At the r²SCAN level, cubic vanadium mononitride (space group Fm-3m, No. 225) (stretched along [110], otherwise unconstrained) (remark: in r2SCAN the structure is unstable, or nearly so, even before it's strained) shows a shortest V-N distance (among the unstrained crystal's neighbours, at the highest stress) of 1.9 Å and a longest V-N distance (among the unstrained crystal's neighbours, at the highest stress) of 2.44 Å.